Simulation summary

Crystal & Symmetry & System & experimental value & Theory & Remark & Result \\
\hline
Sr$_{3}$V$_{2}$O$_{6}$ & P$\bar{1}$ & - & - & r²SCAN+U shifted to the HSE06 gap & - & n (λ = 589 nm, E at 37° to b) 2.00; refractive index for 589 nm light polarised at an angle of 37° to the a-axis 2.01; refractive index for 589 nm light polarised at an angle of 54° to the a-axis 2.36 \\
Ag2ZnIn2 & C2/c & - & - & r²SCAN & - & distance between the nearest silver and zinc atoms 2.69 Å; distance between the nearest zinc and indium atoms 2.88 Å \\
Sr$_{8}$MgIn$_{2}$ & Immm & - & - & r²SCAN & - & electric field gradient V$_{zz}$ at Mg 1.29 ×10²¹ V/m²; asymmetry parameter of the electric field gradient at Mg 0.68; magnitude of e²qQ/h at the Mg site 6.23 MHz; highest ν$_{NQR}$(Mg) 1.74 MHz; electric field gradient V$_{zz}$ at In -6.74 ×10²¹ V/m²; asymmetry parameter of the electric field gradient at In 0.27 \\
Cr$_{2}$CoRh & I4/mmm & - & - & r²SCAN & - & orbital-resolved DOS at E$_{F}$ for Cr 3d (eV⁻¹ per Cr atom) 0.75; orbital-resolved DOS at E$_{F}$ for Co 3d (eV⁻¹ per Co atom) 0.66; orbital-resolved DOS at E$_{F}$ for Rh 4d (eV⁻¹ per Rh atom) 0.58 \\
PtCd4 & Im-3m & - & - & r²SCAN & - & plasma energy ħω_p 2.57 eV; rms electron group velocity at E$_{F}$ 5.30 ×10⁵ m/s; figure of merit ρ$_{0λ}$ 40.7 ×10⁻¹⁶ Ω m² \\
Mg$_{3}$Pd$_{6}$Al & P2$_{1}$/m & - & - & r²SCAN & - & electric field gradient V$_{zz}$ at Al -0.89 ×10²¹ V/m²; asymmetry parameter of the electric field gradient at Al 0.56; magnitude of e²qQ/h at the Al site 3.17 MHz; highest ν$_{NQR}$(Al) 0.901 MHz \\
LaAuInGa$_{2}$ & Imm2 & - & - & r²SCAN & - & L* 81; color coordinate a* 1; CIELAB b* 2; C* (CIELAB color) 2 \\
Sr$_{4}$SnTe$_{5}$ & I4 & - & - & r²SCAN+rVV10 & - & E above hull 23 meV per atom; atomisation energy per atom 4.04 eV atom⁻¹; theoretical density 5.06 g/cm3; SOC-corrected formation energy -1.656 eV atom⁻¹ \\
La$_{8}$Ag$_{2}$Ga & C2/m & - & - & r²SCAN & - & orbital-resolved DOS at E$_{F}$ for La 5d (eV⁻¹ per La atom) 0.90; orbital-resolved DOS at E$_{F}$ for La 4f (eV⁻¹ per La atom) 0.10; orbital-resolved DOS at E$_{F}$ for Ag 4d (eV⁻¹ per Ag atom) 0.052; orbital-resolved DOS at E$_{F}$ for Ga 4s (eV⁻¹ per Ga atom) 0.032; orbital-resolved DOS at E$_{F}$ for Ga 4p (eV⁻¹ per Ga atom) 0.32 \\
La$_{4}$Ni$_{3}$Sb$_{8}$ & I$\bar{4}$2m & - & - & r²SCAN+rVV10 & - & density of states at the Fermi level 0.52 per eV per atom \\
L21 Fe$_{2}$VAl & - & recoil-free γ-ray resonance absorption by iron-57 & - & r²SCAN & - & iron isomer shift referenced to α-Fe foil -0.05 mm/s; iron quadrupole splitting Δ 0.00 mm/s \\
Ta3CuAl2C & Fd-3m & - & - & r²SCAN & metallic, and in good metals electrons carry most of the heat & Pugh's ratio B/G 1.45; longitudinal speed of sound 5.92 km/s; transverse acoustic velocity 3.55 km/s; mean acoustic wave velocity 3.93 km/s; Debye temp. 484 K; theoretical minimum κ$_{L}$ 1.2 W m-1 K-1 \\
V4CrIr & Cmmm & - & - & r²SCAN & - & volume scaling exponent of the magnetic moment 23.4; bulk modulus (K) 188 GPa \\
Ba$_{4}$Ag$_{3}$Sn & Pmm2 & - & - & r²SCAN & - & C44 12.7 GPa; C55 11.0 GPa; C66 14.0 GPa \\
CaMn$_{2}$I$_{6}$ & P$\bar{3}$1m & - & - & r²SCAN+U+rVV10 & - & net magnetization 0.00 μB/atom \\
K$_{3}$Po$_{2}$ & C2/c & - & - & r²SCAN+rVV10 & - & distance between the nearest potassium and polonium atoms 3.54 Å \\
MgHfPd$_{2}$Bi$_{2}$ & I$\bar{4}$2d & - & - & r²SCAN & - & mean Mg Bader volume 6.9 Å3; mean Hf Bader volume 16.1 Å3; mean Pd Bader volume 24.7 Å3; mean Bi Bader volume 31.3 Å3 \\
Mg$_{5}$Ag$_{4}$Zn$_{2}$ & P$\bar{1}$ & - & - & r²SCAN & - & electric field gradient V$_{zz}$ at Zn 0.94 ×10²¹ V/m²; asymmetry parameter of the electric field gradient at Zn 0.44; magnitude of e²qQ/h at the Zn site 2.77 MHz; highest ν$_{NQR}$(Zn) 0.802 MHz \\
Na3GaB4O9 & P21/m & - & - & r²SCAN & - & effective electron mass at 13° to the [101] direction 0.56 m₀; electron m* (∥ b) 0.57 m₀; effective electron mass at 8° to the [10$\bar{1}$] direction 0.69 m₀ \\
SrAuZn & C2/m & - & - & r²SCAN & - & bare intraband plasma frequency ħω_p 4.44 eV; unscreened plasma energy (minimum over polarisation directions) 3.25 eV; lowest plasmon energy 8.43 eV; plasmonic FOM (−Re ε/Im ε) at 633 nm 0.21; opaque-surface solar absorptance α$_{sol}$ 36 %; visible transmittance T$_{vis}$ at a film thickness of 10 nm 28 % \\
cubic Pu$_{3}$Ga & - & - & - & r²SCAN & - & mean atoms-in-molecules (AIM) charge on Pu 0.42 e; mean atoms-in-molecules (AIM) charge on Ga -1.27 e \\
NbPd$_{2}$Au & Pmmn & - & - & r²SCAN & - & bare intraband plasma frequency ħω_p 4.16 eV; unscreened plasma energy (minimum over polarisation directions) 3.01 eV; lowest plasmon energy 12.30 eV; opaque-surface solar absorptance α$_{sol}$ 42 %; visible transmittance T$_{vis}$ at a film thickness of 10 nm 15 %; width of the energy range where the principal components of Re ε differ in sign 0.00 eV \\
KAgCoCl$_{5}$ & C2/c & - & - & HSE06 & - & calculated energy gap 1.24 eV \\
Co$_{3}$Ga$_{3}$Ge & R$\bar{3}$m & - & - & r²SCAN & - & distance between the nearest cobalt and gallium atoms 2.44 Å; distance between the nearest cobalt and germanium atoms 2.44 Å \\
KClO3 & Pnma & - & KClO3 (P21/m): formation enthalpy -91.33 kcal/mol (291 K) & r²SCAN & - & ΔE$_{f}$ -0.81 eV atom⁻¹ \\
Ce$_{3}$InS$_{6}$ & P2$_{1}$2$_{1}$2 & - & - & r²SCAN & - & N$_{v}$ at room temperature 1.3e+21 cm⁻³; VB1–VB2 splitting in the spin channel of the VBM 0.00 eV; separation of the valence-band edges of the two spin channels 0.24 eV \\
Hf$_{3}$Cu$_{2}$Ga$_{4}$ & C2/m & - & - & r²SCAN & - & calculated energy gap including spin-orbit interaction 0.00 eV \\
MnPd3Ag & P21/m & - & - & r²SCAN & - & mean Mn Bader volume 11.3 Å3; mean Pd Bader volume 16.7 Å3; mean Ag Bader volume 15.7 Å3 \\
ordered NiIn$_{0.5}$Ga$_{2.5}$ & Immm & - & - & r²SCAN & - & width of the energy range where the principal components of Re ε differ in sign 0.00 eV; average interband contribution to Im(ε) in the 800–2500 nm range 51 \\
Sc3MnPd12 & P4/mmm & - & - & r²SCAN & - & C11 199 GPa; C12 139 GPa; C13 139 GPa; C33 199 GPa; C44 86.9 GPa; C66 87.0 GPa \\
Pb$_{2}$NiPdO$_{6}$ & R3 & - & - & r²SCAN+U & - & mean atoms-in-molecules (AIM) charge on Pb 1.74 e; mean atoms-in-molecules (AIM) charge on Ni 1.37 e; mean atoms-in-molecules (AIM) charge on Pd 1.45 e; mean atoms-in-molecules (AIM) charge on O -1.05 e \\
Rb$_{2}$Po & Fm$\bar{3}$m & - & - & r²SCAN shifted to the HSE06 gap with spin–orbit coupling & - & linear absorption coefficient (direct transitions, 589 nm) 4.7 per μm; ideal solar conversion efficiency of a 0.5 micron thick PV cell without phonon-assisted absorption 22.3 % \\